HfO2 [Pca21], C on O's site next to Zr on Hf's site, charge +1, spin 1/2, on the O site with 4 Hf at a mean 2.18 Å, about C1 symmetry, nucleus: O with 1 C at 1.43 Å, 3 Hf at 2.13 to 2.74 Å and 1 Zr at 2.18 Å, 1.43 Å from the atom with the most spin by HSE06 (remark: the electron may be partly the host's own) → atomic p spin population ρp (PAW sphere) 0.076 electrons
α-Al2O3 [R-3c], Hf on Al's site next to Mg on Al's site, charge -1, spin 1/2, about C3 symmetry, nucleus: O with 2 Al at 1.82 Å, 1 Mg at 2.13 Å and 1 Hf at 2.14 Å, 2.14 Å from the atom with the most spin, mean of 3 alike by HSE06 → atomic p spin population ρp (PAW sphere) 0.007 electrons